hydroxylated m-ZrO$_2$($\bar{1}$11) (4.5 bridging OH nm⁻²), reaction O-H* + BCl3 → O-BCl2* + HCl (first ligand exchange), surface supercell of 1.33 nm² by transition-state theory on HSE06-D3(BJ)//r2SCAN+rVV10 (remark: r2SCAN+rVV10 missed its lab check on barriers) => log10 of the rate constant of crossing the barrier in s⁻¹ (from the adsorbed state, 100 °C) -2.0, log10 of the rate constant of crossing the barrier in s⁻¹ (from the adsorbed state, 200 °C) 1.0, log10 of the rate constant of crossing the barrier in s⁻¹ (from the adsorbed state, 300 °C) 3.0, log10 of the rate constant of crossing the barrier in s⁻¹ (from the adsorbed state, 400 °C) 4.4
W at the [1$\bar{2}$10](10$\bar{1}$2) STGB in hcp Ru (tilt axis [1$\bar{2}$10], boundary plane (10$\bar{1}$2)), substitutional at the most compressed Ru site, one solute per 0.69 nm² by r2SCAN (remark: this method missed its lab check) => segregation energy from a substitutional site in bulk Ru (negative if bound) -0.02 eV
Ge(110) surface with all other sites capped by H, gain peak (mostly the Ge-H stretch of GeH bonded to three Ge) in the infrared difference spectrum (after less before, reacting groups only, field normal to the surface, 20 cm-1 line width) of the step SiH3* → SiH* + H2(g) (at two bonded surface atoms (Ge-SiH3 and Ge-H)), simulation cell of 1.4 nm² by r2SCAN+rVV10 (remark: the product may have lower forms) => harmonic wavenumber 2088 cm-1
Si (Fd$\bar{3}$m), ordered alloy with B substituting for 1 of 8 Si atoms, electrically neutral P$\bar{4}$3m cell of Si$_7$B, shear loading along [11$\bar{2}$] on (111), fully relaxed apart from the imposed shear by PBEsol => true shear stress (at 21% shear strain) 6.64 GPa, true shear stress (at 24.5% shear strain) 6.83 GPa, true shear stress (at 28% shear strain) 7.10 GPa, true shear stress (at 30.3% shear strain) 7.22 GPa, true shear stress (at 31.5% shear strain) 7.22 GPa, true shear stress (at 33.2% shear strain) 7.00 GPa
Ag (Fm$\bar{3}$m), Pt at a substitutional site by RPBE + defect scattering theory (remark: spin-orbit coupling would change it) => residual resistivity in the dilute limit 1.03 μΩ cm per at.%
CH$_3$CH(CH$_3$)NH(ads) → CH$_3$CH(CH$_3$)N(ads) + H(ads) on NiSi(111) with mixed Ni/Si termination by RPBE//rev-vdW-DF2 => activation barrier from the adsorbed reactant 0.95 eV
stack of monoclinic HfO2(010) between W(110) electrodes, interface no. 1 by PBEsol (remark: one small model of the interface; the same calculation in HSE06 failed its lab check on electron barriers) => hole barrier from the Fermi level to the oxide's VBM 3.19 eV
e + SrBr → Sr+ + Br- + e (ion-pair production, gas phase) by CCSD(T)//ωB97X-D3(BJ) (remark: not checked against measurements) => thermochemical threshold energy at 0 K 5.97 eV
amorphous In-Zn-O with In:Zn = 1:1, In atom (with a share of the trapped electrons; neighbours O at 2.13, 2.21, 2.29 and 2.36 Å; nearest metal Zn at 2.83 Å; 1.67 Å from the defect) at an O vacancy (charge 0; the missing O was bonded to 2 In and 1 Zn; nearest metals Zn at 1.7 Å, In at 1.7 Å, In at 2.1 Å, In at 3.2 Å and In at 3.4 Å) by r2SCAN (remark: not checked against measurements; a learned potential made the glass; with the core hole its sign may differ) => initial-state In 1s binding-energy shift (relative to its element's mean in the defect-free film) 0.48 eV, initial-state In 1s binding-energy shift (relative to the same atom without the defect) 0.46 eV
the gas-phase dissociative ionization e⁻ + AlI → Al + I⁺ + 2 e⁻ by PBE0-D3(BJ)//ωB97X-D3(BJ) (remark: not checked against measurements) => thermochemical threshold energy at 0 K 14.03 eV
ZrRhSn (P-62m), r2SCAN structure by PBEsol => mean Fermi velocity 4.62 ×10⁵ m/s
O-covered Ir(111) (0.25 ML, fcc sites, 2×2), Si atom (in C3H9Si; bonded to 3 C, and to O of the surface) of reacted SiMe3Cl (split into C3H9Si (on O) and Cl (on Ir)), adsorbed at an areal density of 0.98/nm² by r2SCAN ΔSCF on r2SCAN+rVV10 geometries (remark: its lab check passed, but had no case like this; other products may be lower) => core-level Si 2p3/2 binding energy (from the Fermi level, calibrated to one measured line) 100.13 eV